Within r2SCAN on r2SCAN+rVV10 geometries, the reaction Al-O + H2S → Al-SH + H-O of one molecule with one Al-O bond in LaAlO3 in non-crystalline form (mean from a sample of 3 typical bonds) (remark: the same calculation in r2SCAN+rVV10 missed its lab check on reaction energies; a learned potential made the glass; the search is unsure in glasses with a metal; many such bonds gave no path; at some sites the attacked bond doesn't fully break; at some sites it includes a lasting rearrangement of the glass) is found to have a reaction energy (from the free gas and the empty glass, negative if favourable) of 2.38 eV.
Al(C2H5)2F* dissociation into Al(C2H5)F* and C2H5* on the Al/Ru-terminated RuAl(110) surface was studied in RPBE//rev-vdW-DF2 (remark: this method puts whole depositions too far uphill), where its reaction energy (each species adsorbed separately) equals -0.23 eV.
the dissociation of adsorbed SiH4 into adsorbed SiH3 and H on the Ni-covered, Si-terminated NiSi2(111) surface (15.6 Ni nm⁻²) (slab cell with a surface area of 1.15 nm²) was studied in RPBE//rev-vdW-DF2 (remark: not checked against measurements), where its reaction energy (each species adsorbed separately) equals -0.11 eV.
Si2H6* dissociation to 2 SiH3* on Ru(0001) pre-covered with 11.8 F atoms/nm² (slab cell with a surface area of 1.02 nm²) was studied in rev-vdW-DF2 (remark: not checked against measurements; it may split as it lands; an adsorbed state may be short-lived), where its reaction energy (each species adsorbed separately) equals -0.59 eV.